Calculated properties

Formula  Space group  Case  Functional  Remark  Surface energy per unit area [J m⁻²]
(100)-oriented orthorhombic Mo1 N2 W1 surface  Imm2  8.6 Å slab  r2SCAN+rVV10  doubtful: it includes the strain energy of another functional's geometry  2.3
(11-20)-oriented rhombohedral Ag1 In1 S1 Se1 surface  R3m  3.8 Å slab  DFT (PBEsol)  -  0.2